Simulation summary

Task: estimate the r²SCAN+rVV10 result for the reaction O-ZrCl(OH)2* + H2O → O-Zr(OH)3* + HCl (co-reactant's ligand exchange; following O-H* + ZrCl4 → O-ZrCl3* + HCl and then O-ZrCl3* + H2O → O-ZrCl2(OH)* + HCl and then O-ZrCl2(OH)* + H2O → O-ZrCl(OH)2* + HCl; the grafted Zr is bonded to one O and one OH of the surface) on α-cristobalite SiO2(101) slab with 4.9 single Si–OH groups per square nanometer of surface (in-plane supercell area of 1.63 nm²).
Answer: zero-point energy correction to the adsorption energy before reaction 0.09 eV and ΔZPE (separated reactants → separated products) -0.10 eV